Calculated properties

| crystal | space group | system | functional | density of states within about 0.4 eV of the Fermi energy [states/eV per atom] |
|---|---|---|---|---|
| Ti6CN5 | P2/m | P substituting for N (site 3 of 3), 20% P | DFT (PBE) | 0.420 |
| NbW2MoSe8 | Pmm2 | neutral Se vacancy (next to 1 Mo and 2 W), 24-atom cell | r2SCAN+rVV10 | 0.282 |
| Hf3MoC4 | R-3m | - | DFT (PBEsol) | 0.235 |
| HfRuP | P31m, no. 157 | - | DFT (r2SCAN) | 0.463 |
| Ti$_{2}$CN | R$\bar{3}$m, no. 166 | - | rev-vdW-DF2 | 0.342 |
| CuPt | P4/mmm, no. 123 | neutral interstitial H (H$_{\mathrm{i}}$), 24-atom cell | DFT (PBE) | 0.693 |
| ScNbAlGaSb2 | Cm | - | DFT (PBE) | 0.424 |
| ZrNbN$_{2}$ | P3m1, no. 156 | - | DFT (PBEsol) | 0.377 |
| orthorhombic PtSi | - | neutral Pt-site vacancy (V$_{\mathrm{Pt}}$), 32-atom cell | DFT (PBEsol) | 0.246 |
| NbWS$_{4}$ | P$\bar{6}$m2, no. 187 | neutral S-site vacancy (V$_{\mathrm{S}}$) (next to 3 W), 24-atom cell | GFN1-xTB (tight binding) | 0.541 |
| TaWMo$_{3}$P$_{5}$ | P3m1, no. 156 | - | DFT (r2SCAN) | 0.374 |
| Ga$_{3}$P$_{2}$Sb | P3m1, no. 156 | neutral Sb on the P site (Sb$_{\mathrm{P}}$) (site 2 of 2), 24-atom cell | DFT (PBEsol) | 0.058 |